Computed values

Calculations on (O₂)_i in amorphous In–Ga–Zn–O (In:Ga:Zn = 1:2:1) (at a site beside a void where it rests at charge 0 as a triplet O2 molecule, with O bonded to In at 2.59 Å, and O bonded to In at 2.45 Å, Fermi level at the conduction band minimum, against O2 gas) with r²SCAN (remark: a learned potential made the glass; not checked against measurements, and a related check on crystals missed; without dispersion; one site in one model; includes a lasting rearrangement of the glass) yield a formation energy at charge -1 of -0.82 eV.

Calculations on (O₂)_i in amorphous In–Ga–Zn–O (In:Ga:Zn = 10:1:1) (for E_F at the CB minimum and a reservoir of O₂ gas, at the edge of a void where it settles at charge 0 as triplet O₂ with a 2.32 Å O–Zn bond, the remaining O having zero metal coordination) with HISS (remark: a learned potential made the glass; not checked against measurements, and a related check on crystals missed; without dispersion; one site in one model) yield a formation energy at charge 0 of 0.55 eV, a formation energy at charge -1 of -0.16 eV and a formation energy at charge -2 of -0.57 eV.

With r2SCAN+rVV10//rev-vdW-DF2, we obtain for SiCl adsorbed on Mo(110) precovered with 16.9 Si per nm² (1.12 nm² cell) (remark: the same calculation in rev-vdW-DF2 missed its lab check on clean surfaces; the surface itself rearranges) a formation energy relative to SiH₄(g), HCl(g) and H₂(g) of -0.97 eV.

With optB88-vdW//rev-vdW-DF2, we obtain for Si(CH₃)₂ adsorbed on the Ru(0001) surface (remark: the same calculation in rev-vdW-DF2 missed its lab check) a formation energy relative to CH₄(g), SiH₄(g) and H₂(g) of -0.92 eV.

Calculations on AlH(N(CH₃)₃) surface species on Al/Rh-terminated RhAl(110) with r2SCAN+rVV10//rev-vdW-DF2 (remark: the same calculation in rev-vdW-DF2 missed its lab check) yield a formation energy relative to Al(s), CH₄(g), NH₃(g) and H₂(g) of 0.27 eV.

With optB88-vdW//rev-vdW-DF2, we obtain for SiH₂ adsorbed on Si-terminated t-WSi₂(112) (remark: the same calculation in rev-vdW-DF2 missed its lab check) a formation energy referenced to gas-phase SiH₄ and H₂ of -0.60 eV.

Calculations on N_O in amorphous Ga-Zn oxide (Ga:Zn = 1:2) (oxygen position formerly bound to gallium (1.82 Å) and zinc (1.92, 1.99 Å), electron chemical potential at the CBM, atomic references ½N₂ and ½O₂) with r²SCAN (remark: a learned potential made the glass; not checked against measurements, and a related check on crystals missed; one site in one model; the holes would rather be in the valence band) yield a formation energy at charge +1 of 6.05 eV.

With RPBE//rev-vdW-DF2, we obtain for CH₃CH(CH₂)NCHCNC adsorbed on Ni-terminated δ-Ni₂Si(100) (axes b < a < c) (remark: the same calculation in rev-vdW-DF2 missed its lab check) a formation energy relative to CH₄(g), NH₃(g) and H₂(g) of 10.26 eV.

With r²SCAN, we obtain for interstitial hydrogen near the interface between amorphous HfO₂ and the underlying amorphous InGa₃Zn₂O₈ (within amorphous HfO₂, 6.0 Å off interface 2, attached to 1 O in charge state q = +1, to 2 Hf in charge state q = -1, electron chemical potential at the VBM of a-InGa₃Zn₂O₈, H₂ molecules as reference) (remark: one site in one model; not converged with the cell's size; not checked against measurements) a formation energy of the defect with charge q = +1 of -2.33 eV.

Calculations on Rh(acac)2 adsorbed on Si-terminated MnP-type RhSi(011) (axes b < a < c) (acac: acetylacetonate) with optB88-vdW//rev-vdW-DF2 (remark: the same calculation in rev-vdW-DF2 missed its lab check) yield a formation energy relative to Rh(s), CH₄(g), H₂O(g) and H₂(g) of 7.53 eV.

With HSE, we obtain for oxygen vacancy in amorphous In–Zn–O (In:Zn = 1:1) (O environment 3In + 1Zn, 3-site mean, E_F at the conduction band edge, with respect to ½O₂) (remark: a learned potential made the glass; not checked against measurements; some of its traps are shallow in r2SCAN, and may ionise in a larger cell) a formation energy at charge 0 of 3.07 eV.

With optB88-vdW//rev-vdW-DF2, we obtain for Rh(CH3C(O)CHC(CH2)O)(acac)2 adsorbed on Rh(111) precovered with 23.5 B per nm² (1.57 nm² cell, acac: acetylacetonate) (remark: the same calculation in rev-vdW-DF2 missed its lab check on clean surfaces; the surface itself rearranges; the layer rearranges into a higher form than its reference, and a lower one may exist; the layer has a lower arrangement that the search missed; the search may have missed a lower arrangement of the layer) a formation energy relative to Rh(s), CH₄(g), H₂O(g) and H₂(g) of 12.19 eV and an adsorption energy difference from the bare surface (positive if weaker) of -0.83 eV.

Calculations on CoH(PF₃)₂ on Al/Co-terminated CoAl(110) with r2SCAN+rVV10//rev-vdW-DF2 (remark: the same calculation in rev-vdW-DF2 missed its lab check; some starts fell apart, so it may be short-lived; the slab's lower magnetic state isn't used) yield a formation energy relative to Co(s), HF(g), PH₃(g) and H₂(g) of -5.48 eV.

Calculations on SiH₂SiH₂(ads) on TiSi₂(021) (C49 structure, Si termination, a < c < b) with optB88-vdW//rev-vdW-DF2 (remark: the same calculation in rev-vdW-DF2 missed its lab check) yield a formation energy referenced to gas-phase SiH₄ and H₂ of -1.46 eV.

With RPBE//rev-vdW-DF2, we obtain for C2* on CoSi₂(111) (Si-terminated) with 8.1 O per nm² pre-adsorbed (simulation cell of 1.12 nm² in the surface plane) (remark: the same calculation in rev-vdW-DF2 missed its lab check on clean surfaces; the surface itself rearranges; the layer rearranges into a lower form than its reference; an adsorbed state may be short-lived; the layer has a lower arrangement that the search missed; the search may have missed a lower arrangement of the layer; may include a further rebuilding of the surface) a formation energy referenced to gas-phase CH₄ and H₂ of 4.39 eV and an adsorption energy difference from the bare surface (positive if weaker) of -0.23 eV.

Calculations on Cp adsorbed on Al/Ni-terminated NiAl(110) precovered with 6.4 Al(CH3) per nm² (0.94 nm² cell) with optB88-vdW//rev-vdW-DF2 (remark: the same calculation in rev-vdW-DF2 missed its lab check on clean surfaces) yield a formation energy referenced to gas-phase CH₄ and H₂ of 6.93 eV.